Computed values

With r2SCAN, we obtain for the titanium molybdenum germanide TiMoGe (No. 62) (elements: metals) a lowest antisite pair formation energy of 0.61 eV.
Calculations on NaInSn2 (P212121) with r2SCAN yield a lowest antisite pair formation energy of 0.16 eV.
With r2SCAN, we obtain for AgZnGaTe3 (Cm) a lowest antisite pair formation energy of 0.17 eV.
Calculations on SrYCuS3 (Pnma) (elements: metals) with r2SCAN yield a lowest antisite pair formation energy of 1.48 eV.